Compound & Symmetry & Theory & Result \\
\hline
hexagonal ScRu$_2$ & P6$_3$/mmc, no. 194 & PBEsol & coherence length ξ of the defect-free superconductor 33 nm; twice the first moment of the Eliashberg function α²F(ω) 265 meV²; Fermi-surface variation of the superconducting energy gap Δ 59 %; clean-limit London penetration depth 64 nm; ω$_{ln}$ 16.3 meV \\
orthorhombic CaHgIn$_2$ & Cmcm, no. 63 & PBEsol & coherence length ξ of the defect-free superconductor 560 nm; twice the first moment of the Eliashberg function α²F(ω) 60 meV²; Fermi-surface variation of the superconducting energy gap Δ 24 %; clean-limit London penetration depth 48 nm; ω$_{ln}$ 7.3 meV \\
rhombohedral Lu$_2$Rh$_3$Ge & R$\bar{3}$m, no. 166 & PBEsol & coherence length ξ of the defect-free superconductor 317 nm; twice the first moment of the Eliashberg function α²F(ω) 122 meV²; Fermi-surface variation of the superconducting energy gap Δ 57 %; clean-limit London penetration depth 55 nm; ω$_{ln}$ 12.5 meV \\
tetragonal Th$_2$Cu & I4/mcm, no. 140 & PBEsol & coherence length ξ of the defect-free superconductor 96 nm; twice the first moment of the Eliashberg function α²F(ω) 69 meV²; Fermi-surface variation of the superconducting energy gap Δ 23 %; clean-limit London penetration depth 60 nm; ω$_{ln}$ 8.4 meV \\
hexagonal ReOs$_3$ & P6$_3$/mmc, no. 194 & PBEsol & coherence length ξ of the defect-free superconductor 5304 nm; twice the first moment of the Eliashberg function α²F(ω) 153 meV²; clean-limit London penetration depth 39 nm; ω$_{ln}$ 20.1 meV \\
tetragonal Zr$_2$PdH$_2$ & I4/mmm, no. 139 & PBEsol & coherence length ξ of the defect-free superconductor 173 nm; twice the first moment of the Eliashberg function α²F(ω) 902 meV²; Fermi-surface variation of the superconducting energy gap Δ 47 %; clean-limit London penetration depth 51 nm; ω$_{ln}$ 12.6 meV \\
A15 Mo$_3$Si & - & PBEsol & coherence length ξ of the defect-free superconductor 1127 nm; twice the first moment of the Eliashberg function α²F(ω) 292 meV²; clean-limit London penetration depth 41 nm; ω$_{ln}$ 25.0 meV \\
tetragonal LaPt$_3$Si & P4mm, no. 99 & PBEsol & coherence length ξ of the defect-free superconductor 419 nm; twice the first moment of the Eliashberg function α²F(ω) 153 meV²; clean-limit London penetration depth 55 nm; ω$_{ln}$ 12.1 meV \\